Calculations on layered hexagonal (held flat) ZnO with Na on 16.7% of the cation sites and In on 16.7% of the cation sites (stress-free, one quasi-random Zn32Na8In8O48 cell) with r2SCAN+rVV10 yield a volume per cation site of 24.26 Å^3 and an axial ratio c/a of 1.263.

With r2SCAN+rVV10, we obtain for ZrO2:Ti (Pca2₁, Ti on 12.5% of cation sites) ((001)-oriented film at -2% epitaxial strain, biaxial, one Zr28Ti4O64 special quasirandom structure, uniform switching through the Pbcm phase, oxygen ions passing through the cation planes) a volume per cation at the transition state of 32.14 Å^3 and a theoretical E_gap (at the transition state) of 3.4 eV.

With r2SCAN+rVV10, we obtain for centrosymmetric tetragonal P42/nmc HfO2 with S on 6.25% of the anion positions (no external stress, supercell composition Hf32O60S4) (remark: the tetragonal cell is distorted, and is tetragonal only on average) a volume per cation site of 34.92 Å^3.

Calculations on Gd-doped polar orthorhombic HfO2 (Pca2₁) with Gd on 6.25% of cation sites and charge-compensating vacancies on 1.56% of O sites ((111)-oriented film at +2% epitaxial strain, biaxial, one Hf30Gd2O63 special quasirandom structure, uniform switching through the Pbcm phase, oxygen ions passing through the cation planes) with r2SCAN+rVV10 (remark: 4f levels left out) yield a volume per cation at the transition state of 33.77 Å^3 and a theoretical E_gap (at the transition state) of 3.9 eV.

Calculations on Ba-doped polar orthorhombic Hf0.5Zr0.5O2 (Pca2₁) with Ba on 3.12% of cation sites and charge-compensating vacancies on 1.56% of O sites ((001) film under -2% biaxial strain, one quasirandom Zr16Hf15BaO63 supercell, lowest of the unconstrained polarization-reversal paths found, 32 f.u. reversed) with r2SCAN+rVV10 yield a volume per cation at the transition state of 33.00 Å^3 and a theoretical E_gap (at the transition state) of 4.4 eV.

Calculations on HfO2:Ce (Pca2₁, Ce on 6.25% of cation sites) ((001) film with ε_xx = ε_yy = +1% in the film plane, one Hf30Ce2O64 SQS supercell, homogeneous reversal, former spacer layers carrying the polarization afterwards and former polar layers acting as spacers) with r2SCAN+rVV10 yield a volume per cation at the transition state of 34.13 Å^3 and a theoretical E_gap (at the transition state) of 2.7 eV.

With r2SCAN+rVV10, we obtain for polar orthorhombic (Pca21) HfO2 with Ba on 3.12% of the cation sites and Ta on 6.25% of the cation sites (no applied stress, one quasirandom Hf29Ta2BaO64 supercell, single-domain homogeneous reversal, Pbcm-mediated, O crossing from one side of the cation planes to the other) a volume per cation at the transition state of 32.87 Å^3 and a theoretical E_gap (at the transition state) of 4.0 eV.

With r2SCAN+rVV10, we obtain for polar orthorhombic (Pca21) HfO2 with N on 1.56% of the anion sites and H on 1.56% of the anion sites (stress-free, Hf32O62NH cell, lowest unconstrained path found for polarization reversal in 32 formula units) a volume per cation at the transition state of 32.90 Å^3 and a theoretical E_gap (at the transition state) of 4.4 eV.

With r2SCAN+rVV10, we obtain for Hf0.5Zr0.5O2 in the antipolar Pbca structure with a cation-site Sn doping level of 6.25% (epitaxial constraint: polar phase (111), biaxial strain +2%, orientation of lowest energy for this phase, 1 SQS, Hf15Zr15Sn2O64) a volume per cation site of 34.12 Å^3 and an average in-plane normal stress, (σ_1 + σ_2)/2, tension positive of 8.5 GPa.

Calculations on lithium- and indium-codoped wurtzite ZnO, with 25% and 25% of cation sites occupied, respectively (zero stress, single Zn24Li12In12O48 SQS, lowest-energy unconstrained switching path found, 48 f.u. reversed) with r2SCAN+rVV10 yield a volume per cation at the transition state of 23.93 Å^3, an axial ratio c/a of the saddle-point configuration of 1.368 and a theoretical E_gap (at the transition state) of 0.9 eV.

Calculations on tetragonal (P42/nmc) Hf0.5Zr0.5O2 with Y on 3.12% of the cation sites and F on 1.56% of the anion sites (stress-free, one quasi-random Zr16Hf15YO63F cell) with r2SCAN+rVV10 yield a volume per cation site of 33.47 Å^3.

Calculations on polar orthorhombic (Pca21) ZrO2 with Mg on 6.25% of the cation sites and Ta on 12.5% of the cation sites (zero stress, single Zr26Ta4Mg2O64 SQS, lowest-energy unconstrained switching path found, 32 f.u. reversed) with r2SCAN+rVV10 yield a volume per cation at the transition state of 33.36 Å^3 and a theoretical E_gap (at the transition state) of 4.1 eV.

Calculations on flat-held layered hexagonal Zn0.67Mg0.33O containing Se substituents on 8.33% of anion sites (no applied stress, one SQS realization with cell contents Zn32Mg16O44Se4) with r2SCAN+rVV10 yield a volume per cation site of 23.96 Å^3 and an axial ratio c/a of 1.278.

Calculations on vacancy-compensated Be-doped HfO2 (monoclinic, P21/c) with 3.12% Be on cation sites and 1.56% vacancies on O sites (epitaxial constraint: polar phase (111), biaxial strain -2%, orientation of lowest energy for this phase, 1 SQS, Hf31BeO63) with r2SCAN+rVV10 (remark: the monoclinic phase is strongly distorted) yield a volume per cation site of 33.98 Å^3 and an average in-plane normal stress, (σ_1 + σ_2)/2, tension positive of -2.4 GPa.

Calculations on planar-constrained hexagonal h-GaN with 25% of the cations replaced by Be and 25% by Si (no applied stress, one SQS realization with cell contents Ga24Be12Si12N48) with r2SCAN+rVV10 yield a volume per cation site of 19.83 Å^3 and an axial ratio c/a of 1.523.

Calculations on wurtzite Al0.67Sc0.33N with Mg on 4.17% of the cation sites and Hf on 4.17% of the cation sites (stress-free, one quasi-random Al28Sc16Hf2Mg2N48 cell, uniform polarization reversal through the layered hexagonal structure) with r2SCAN+rVV10 yield a volume per cation at the transition state of 22.58 Å^3, an axial ratio c/a of the saddle-point configuration of 1.294 and a theoretical E_gap (at the transition state) of 1.9 eV.

Calculations on layered hexagonal (held flat) AlN with Be on 8.33% of the cation sites and Zr on 8.33% of the cation sites (stress-free, one quasi-random Al40Be4Zr4N48 cell) with r2SCAN+rVV10 yield a volume per cation site of 20.03 Å^3 and an axial ratio c/a of 1.286.

With r2SCAN+rVV10, we obtain for antipolar orthorhombic (Pbca) ZrO2 with Pr on 6.25% of the cation sites and compensating vacancies on 1.56% of the O sites (stress-free, one quasi-random Zr30Pr2O63 cell) a volume per cation site of 34.24 Å^3.

Calculations on wz-AlN with Hf and compensating vacancies on 6.25% and 2.08% of the cation lattice sites, respectively ((0001) film under -3% biaxial strain, one quasirandom Al44Hf3N48 supercell, lowest of the unconstrained polarization-reversal paths found, 48 f.u. reversed) with r2SCAN+rVV10 yield a volume per cation at the transition state of 20.84 Å^3, an axial ratio c/a of the saddle-point configuration of 1.706 and a theoretical E_gap (at the transition state) of 2.6 eV.

With r2SCAN+rVV10, we obtain for Hf0.75Zr0.25O2:Si (Pca2₁, Si on 6.25% of cation sites) (no applied stress, one quasirandom Hf23Zr7Si2O64 supercell, single-domain homogeneous reversal, Pbcm-mediated, O crossing from one side of the cation planes to the other) a volume per cation at the transition state of 32.59 Å^3 and a theoretical E_gap (at the transition state) of 4.6 eV.

Calculations on wz-Al0.75Sc0.25N with Si and compensating vacancies on 6.25% and 2.08% of the cation lattice sites, respectively ((0001) film under 0% biaxial strain, one quasirandom Al32Sc12Si3N48 supercell, lowest of the unconstrained polarization-reversal paths found, 48 f.u. reversed) with r2SCAN+rVV10 yield a volume per cation at the transition state of 22.33 Å^3, an axial ratio c/a of the saddle-point configuration of 1.556 and a theoretical E_gap (at the transition state) of 3.1 eV.

With r2SCAN+rVV10, we obtain for P42/nmc tetragonal Hf0.25Zr0.75O2, Y on 6.25% of cation sites, compensating O vacancies on 1.56% of O sites (no applied stress, one SQS realization with cell contents Zr23Hf7Y2O63) a volume per cation site of 33.56 Å^3.

Calculations on zinc- and titanium-codoped wurtzite Al0.67Sc0.33N, with 8.33% and 8.33% of cation sites occupied, respectively (zero stress, single Al24Sc16Ti4Zn4N48 SQS, lowest-energy unconstrained switching path found, 48 f.u. reversed) with r2SCAN+rVV10 yield a volume per cation at the transition state of 22.46 Å^3, an axial ratio c/a of the saddle-point configuration of 1.272 and a theoretical E_gap (at the transition state) of 1.0 eV.

With r2SCAN+rVV10, we obtain for Ga-doped polar orthorhombic ZrO2 (Pca2₁) with Ga on 6.25% of cation sites and charge-compensating vacancies on 1.56% of O sites (epitaxial constraint: polar phase (001), biaxial strain +2%, orientation of lowest energy for this phase, 1 SQS, Zr30Ga2O63) a volume per cation site of 34.50 Å^3 and an average in-plane normal stress, (σ_1 + σ_2)/2, tension positive of 5.5 GPa.

Calculations on antipolar o-HfO2 (Pbca) with 12.5% Y cation substitution compensated by 3.12% vacancies on the O sublattice (epitaxial constraint: polar phase (001), biaxial strain 0%, orientation of lowest energy for this phase, 1 SQS, Hf28Y4O62) with r2SCAN+rVV10 yield a volume per cation site of 33.83 Å^3 and an average in-plane normal stress, (σ_1 + σ_2)/2, tension positive of 0.8 GPa.

Calculations on polar orthorhombic (Pca21) HfO2 with Se on 1.56% of the anion sites (stress-free Hf32O63Se supercell, uniform polarization switching through the Pbcm phase, oxygen passing through the cation planes) with r2SCAN+rVV10 yield a volume per cation at the transition state of 32.81 Å^3 and a theoretical E_gap (at the transition state) of 3.7 eV.

With r2SCAN+rVV10, we obtain for polar orthorhombic (Pca21) HfO2 with Ca on 3.12% of the cation sites and Nb on 6.25% of the cation sites (no applied stress, one quasirandom Hf29Nb2CaO64 supercell, single-domain homogeneous reversal, Pbcm-mediated, O crossing from one side of the cation planes to the other) a volume per cation at the transition state of 32.37 Å^3 and a theoretical E_gap (at the transition state) of 3.7 eV.

With r2SCAN+rVV10, we obtain for zinc- and silicon-codoped wurtzite GaN, with 16.7% and 16.7% of cation sites occupied, respectively ((0001) film under 0% biaxial strain, one quasirandom Ga32Zn8Si8N48 supercell, lowest of the unconstrained polarization-reversal paths found, 48 f.u. reversed) a volume per cation at the transition state of 22.42 Å^3, an axial ratio c/a of the saddle-point configuration of 1.659 and a theoretical E_gap (at the transition state) of 1.8 eV.

With r2SCAN+rVV10, we obtain for antipolar o-Hf0.5Zr0.5O2 (Pbca) with 6.25% K cation substitution compensated by 4.69% vacancies on the O sublattice (no applied stress, one SQS realization with cell contents Hf15Zr15K2O61) a volume per cation site of 33.72 Å^3.

With r2SCAN+rVV10, we obtain for layered hexagonal (held flat) AlN with Mg on 16.7% of the cation sites and Si on 16.7% of the cation sites (clamped to the wurtzite phase's (0001) plane at -1% biaxial strain, one quasi-random Al32Mg8Si8N48 cell) a volume per cation site of 18.72 Å^3, an axial ratio c/a of 1.472 and an average in-plane normal stress, (σ_1 + σ_2)/2, tension positive of -35.6 GPa.

With r2SCAN+rVV10, we obtain for layered hexagonal AlN doped with 8.33 cat% Sb, held flat (no applied stress, one SQS realization with cell contents Al44Sb4N48) a volume per cation site of 20.58 Å^3 and an axial ratio c/a of 1.256.